Pd2Al3 in P-3m1, vacancy–N complex (V_Al–N_i), vacant Al 1a site by PBEsol + defect scattering theory (remark: not checked against measurements; only metastable, as the same atoms are lower as a pair) => residual resistivity in the dilute limit (averaged over directions) 38.6 μΩ cm per at.%
cubic zinc-blende ZnO with 8.33% of the cations substituted by Co, zero external stress, random alloy modelled by one Zn44Co4O48 SQS by r2SCAN+rVV10 (remark: an electronic state is unsure) => effective coordination number of Zn 4.0, mean bond length of Zn 1.965 Å, effective coordination number of Co 4.0, mean bond length of Co 1.967 Å, effective coordination number of O 4.0, mean bond length of O 1.965 Å
water-induced splitting of the Si–N linkage of SiF3-NHSiH3 (a molecular model of silicon nitride) in aqueous media, in water alone, 1 additional explicit solvent water, associative mechanism by DLPNO-CCSD(T)/CBS//B3LYP-D4 plus ωB97M-V/SMD solvation (remark: this method missed its lab check; the change with temperature is unreliable; ωB97M-V's Si-N barriers are far below those from measured etch rates) => log10 of the Eyring rate per bond in s⁻¹ (80 °C, in pure water) 1.1, log10 of the Eyring rate per bond in s⁻¹ (160 °C, in pure water) 1.7
wurtzite AlN with Ca on 16.7% of the cation sites and Hf on 16.7% of the cation sites, (0001) film at -3% biaxial strain, one quasi-random Al32Ca8Hf8N48 cell, lowest unconstrained path found for polarization reversal in 48 formula units by GGA-PBEsol (remark: not checked against measurements) => switching barrier 60.0 meV per formula unit
InGaZnO4 (R3m) with Ti on 25% of the Zn sites (3.1×10²¹ cm⁻³), crystal with Ga and Zn in separate layers, periodic array of neutral dopants, at the undoped r2SCAN lattice, site symmetry m, no spin-orbit coupling by HSE06 on r2SCAN geometries (remark: this method missed its lab check; another form is close in energy, and other methods may prefer it) => optical effective mass along c (undoped host with as many electrons in rigid bands) 1.05 m_e, optical effective mass perpendicular to c (undoped host with as many electrons in rigid bands) 0.532 m_e
Be-substituted AlSb (F-43m, 1.56% Be occupancy on the Al site, 2.7×10²⁰ cm⁻³), non-SOC calculation, ordered array of charge-neutral dopants, undoped r2SCAN+rVV10 cell parameters by LAK on r2SCAN geometries (remark: not checked against measurements) => Fermi level below the valence band edge (undoped host with as many holes in rigid bands) 0.115 eV, density of states at the Fermi level (undoped host with as many holes in rigid bands) 3.6e+21 per eV per cm³
a-In–Ga–Zn–O with cation ratio In:Ga:Zn = 3:1:1, In atom (bonded to 6 O at 2.11 to 2.47 Å), melt-quench model no. 6, without defects by LAK on r2SCAN geometries (remark: such values missed their lab check, which had only other elements; a learned potential made the glass; the sign means little, as η is near 1) => quadrupole coupling C_Q of ¹¹⁵In 170 MHz
a-In–Ga–Zn–O with cation ratio In:Ga:Zn = 2:1:1, O atom (neighbours Zn at 1.98 Å (which has 4 O), In at 2.11 Å (6 O), In at 2.18 Å (6 O), In at 2.19 Å (5 O); 2.28 Å from the defect) at an O vacancy (charge +2; the missing O was bonded to 3 In and 1 Zn; nearest metals In at 2.2 Å, In at 2.4 Å, In at 2.4 Å, Zn at 2.9 Å and Ga at 3.5 Å), spectrum broadened by 1 eV, photon energies calibrated using the experimental ZnO peak by r2SCAN with a full core hole (remark: not checked against measurements; a learned potential made the glass; includes a lasting rearrangement of the glass) => peak cross-section of the O K-edge absorption (1st of 2 peaks) 1.24 Mb, peak cross-section of the O K-edge absorption (2nd of 2 peaks) 1.02 Mb
elementary step CH3OH* → CH2OH* + H* on the Ru(10-15) surface precovered by 2.4 Me-amd nm⁻², 1.69 nm² cell, Me-amd: N,N'-dimethylacetamidinate by harmonic transition-state theory on r2SCAN+rVV10//rev-vdW-DF2 (remark: the same calculation in rev-vdW-DF2 missed its lab check on clean surfaces' barriers; any barrier to entering the layer is left out) => log10 of the reaction probability per collision from the gas (300 °C, if the layer doesn't block it) -1.2
oxygen vacancy near the GeO2/Ge(001) interface, 0.4 Å into the a-GeO2 from interface 1 by HSE (remark: one site in one model; shallow levels aren't counted) => stable charge across the gap of Ge 0.00 e
the Ti adatom on Si/Ti-terminated C54 TiSi2(100), ideal cut, with a the shortest axis and c the longest by r²SCAN (remark: this method missed its lab check on pure metals' adatoms; a lower path may exist; may depend on the cell's size; uses lower magnetic states in which it wasn't relaxed; this ideal face wouldn't be stable in equilibrium; the path runs obliquely to this direction) => migration barrier (across [0-11]) 2.07 eV, migration barrier counted from the lowest metastable state on its path (across [0-11]) 0.71 eV
clean Pd(111) surface, Ru atom (bonded to 4 O) of intact adsorbed RuO4, coverage 0.95 × 10¹⁴ cm⁻² by RPBE ΔSCF on r2SCAN+rVV10 geometries (remark: its lab check passed, but had no case like this; its calibration, in a metal, may not carry over; less sure for a transition metal in a compound) => core-level Ru 3d5/2 binding energy (from the Fermi level, calibrated to one measured line) 282.80 eV
sinoite (disilicon dinitride oxide), Co-for-Si substitution (Co_Si), total magnetic moment 4 μB for q = -1 and 3 μB for q = -2 by DD-r2SCAN (remark: such values missed their lab check) => vertical emission energy if radiative (electron capture at charge -1) 2.99 eV, vertical photoionization energy (electron release from charge -2) 4.65 eV, vertical emission energy if radiative (hole capture at charge -2) 3.40 eV, vertical photoionization energy (hole release from charge -1) 5.06 eV
Zr2Al2O7 (amorphous), reaction Zr-O + NH3 → Zr-NH2 + H-O of one molecule with one Zr-O bond, for one 2.17 Å Zr–O linkage taken as typical, its attacked Zr having 8 bonds to O and its outgoing O having 1 to Al and 2 to Zr, at 97° and 112° to the linkage by r2SCAN on r2SCAN+rVV10 geometries (remark: barely checked against measurements; a learned potential made the glass; other bonds change too; probably about 0.2 eV too low, to judge by coupled cluster on molecules; the search is unsure in glasses with a metal; the attacked bond doesn't fully break) => transition-state energy (relative to the free gas and the empty glass) 4.05 eV
β-Ga2O3 in C2/m, Cl on O's site next to Fe on Ga's site, in its lowest form at each charge by r²SCAN (remark: not checked against measurements) => relaxation volume (charge +1, Fermi level at the valence band top) 11.3 Å³, relaxation volume (charge +1, Fermi level at the conduction band bottom) 18.6 Å³
amorphous In-Ga oxide (In:Ga = 1:1), O atom (bonded to 2 In and 1 Ga at 1.83 to 2.16 Å), defect-free, quenched sample 8 by r2SCAN with semicore states (remark: such values missed their lab check; a learned potential made the glass) => quadrupole coupling C_Q of ¹⁷O 4.50 MHz
Mn adatom on Nb(100) by r2SCAN+rVV10 (remark: functionals disagree on its spin) => distance to the nearest Nb atom (at the easiest hop's saddle) 2.36 Å, height above the clean surface's outermost atom (at the easiest hop's saddle) 1.12 Å, Bader charge (at the easiest hop's saddle) -0.30 e, magnitude of its Hirshfeld spin moment (at the easiest hop's saddle) 3.55 μB
diamond-cubic germanium in Fd-3m, interstitial Au atom (Au_i), net charge +1 e by HSE06 (partly with r2SCAN force constants) + T-matrix (remark: not checked against measurements; rough, as an atom is too loosely held to be harmonic) => lowest resonant phonon-scattering frequency (sharp or broad, from the scattering phase shifts) 0.83 THz
a-In2O3, O atom (bonded to 4 In; 2.97 Å from the defect) at an O vacancy (charge +2; the missing O was bonded to 4 In; nearest metals In at 2.2 Å, In at 2.6 Å, In at 2.7 Å, In at 2.8 Å and In at 3.6 Å) by r²SCAN (remark: not checked against measurements; a learned potential made the glass; includes a lasting rearrangement of the glass; without the cell's charged background, about 0.2 eV higher per unit of positive charge; with the core hole its sign may differ) => initial-state O 1s binding-energy shift (relative to its element's mean in the defect-free film) -0.03 eV, initial-state O 1s binding-energy shift (relative to the same atom without the defect) 0.08 eV
gaseous GeF(hmds), name: (bis(trimethylsilyl)amido)fluorogermanium by binary-encounter-Bethe (BEB) theory on G0W0 levels//ωB97X-D3(BJ) (remark: not checked against measurements) => electron-impact ionization rate coefficient (Maxwellian electrons, kT = 2 eV) 7e-16 m³/s, electron-impact ionization rate coefficient (Maxwellian electrons, kT = 3 eV) 6.1e-15 m³/s, electron-impact ionization rate coefficient (Maxwellian electrons, kT = 5 eV) 4.2e-14 m³/s, electron-impact ionization rate coefficient (Maxwellian electrons, kT = 10 eV) 2.2e-13 m³/s
clean cation-polar (A) InP(111)-2×2 surface, reaction PH2C(CH3)3(g) → PHC(CH3)3* + H* (dissociative adsorption; PHC(CH3)3 goes to the In atom and H to the P atom) at two bonded surface atoms (bare In and bare P), lateral cell area of 1.80 nm² by RPBE//r2SCAN+rVV10 (remark: r2SCAN+rVV10 missed its lab check on barriers) => activation barrier (from the adsorbed state) 1.08 eV, transition-state energy (relative to the separated reactants) 1.00 eV, reverse barrier 0.98 eV
otherwise H-covered Si(110), band of the rock of SiH2 bonded to C and Ge (mixed with the rock of CH3 bonded to Si; one mode per cell) at the reacting site after the step SiH3CH3(g) → SiH2CH3* + H* (at two bonded surface atoms (bare Ge and bare Ge)), 1.3 nm² cell by GGA-PBEsol (remark: not checked against measurements; the product may have lower forms) => infrared intensity (per cell, field normal to the surface) 0.1 km/mol
the reaction Mo(CH2CHCH2)Cp(CO)2* → Mo(CH2CCH2)Cp(CO)2* + H* on Mo(321) precovered with 10.8 H per nm², 1.67 nm² cell by RPBE//rev-vdW-DF2 (remark: the barrier may be too low, as DFT didn't follow the whole path; the top lies below the separated reactants or products) => energy of the transition state relative to the gas-phase reactant 0.40 eV
SnS-type PbGeSSe monolayer with Ge and S on top and Pb and Se on the bottom, diagonally displaced polar state, full cell relaxation by GGA-PBEsol (remark: not checked against measurements) => energy relative to the polar form 32.50 meV per 4-atom cell